{"compound": "the reaction N2* → 2 N* on Ir(111) precovered with 3.9 NH per nm²", "system": "1.03 nm² cell", "method": "r2SCAN+rVV10//rev-vdW-DF2", "remark": "not checked against measurements; the layer rearranges into a lower form than its reference; the search may have missed a lower arrangement of the layer", "reaction energy with each species adsorbed separately [eV]": 0.38}
{"compound": "F2 on the bare ruthenium (0001) surface", "system": "coverage 0.99 per nm², reacted: split into 2 × F (on Ru), 1 F-F bond opened", "method": "rev-vdW-DF2", "remark": "the same calculation in r2SCAN+rVV10 missed its lab check", "reactive adsorption energy relative to the gas-phase molecule (negative = exothermic) [eV]": -6.20}
{"compound": "gaseous TeH(NEtMe)", "method": "PBE0-D3(BJ)", "Te-H bond distance, center to ligand [Å]": 1.679, "Te-N bond distance, center to ligand [Å]": 2.022, "intrinsic atomic orbital charge on the central Te [e]": 0.31, "QTAIM atomic charge q(Te) at the central atom [e]": 0.66}
{"compound": "lanthanum-doped TiO2 anatase with interstitial lithium (1 La in place of Ti and 1 Li_int in 8 formula units)", "system": "lowest arrangement found, stress-free, space group P1", "method": "LDA", "remark": "not checked against measurements", "theoretical band gap Eg [eV]": 1.72}
{"compound": "bare Si(001)-2×1 surface with one Ge atom buried just below the reaction site", "system": "reaction SiH4(g) → SiH3* + H* (dissociative adsorption) at the two atoms of one dimer (bare Si and bare Si), 2.36 nm² cell", "method": "r2SCAN+rVV10", "zero-point vibrational contribution to the activation energy out of the adsorbed precursor state [eV]": -0.02, "zero-point correction to ETS, with the separated reactants as the zero of energy [eV]": 0.02, "ΔZPE_ads before reaction [eV]": 0.04, "ZPE correction to the reaction energy, separated reactants → product [eV]": 0.06}
{"compound": "gaseous Mn(allyl)⁻", "system": "sextet, anion of: (allyl)manganese", "method": "ωB97X-D3(BJ)", "net Hirshfeld charge on the Mn atom [e]": -0.38, "Hirshfeld charge of the allyl group [e]": -0.62, "Hirshfeld spin population on the Mn atom": 4.92, "Hirshfeld spin population on the allyl ligand": 0.08}
{"compound": "free pair of neutral vanadium and tellurium atoms", "system": "lowest electronic state found, head-on collision, by centre-of-mass energy", "method": "scalar-relativistic MP2", "remark": "not checked against measurements", "classical turning point at 1000 eV [Å]": 0.613, "classical turning point at 3000 eV [Å]": 0.4309}
{"compound": "pristine Mo(110)", "system": "Si atom (bonded to O and 3 C) of intact adsorbed SiMe3(OMe), coverage 0.89 per nm²", "method": "r2SCAN ΔSCF on r2SCAN+rVV10 geometries", "remark": "not checked against measurements; the hole is probably overscreened in this small cell", "core-level Si 2p3/2 binding-energy shift (relative to Si bonded to O and 3 C in gaseous SiMe3(OMe), after adding the adsorbate-free surface's work function) [eV]": 0.09, "final-state (screening) part of the Si 2p3/2 shift (relative to Si bonded to O and 3 C in gaseous SiMe3(OMe), after adding the adsorbate-free surface's work function) [eV]": -1.82}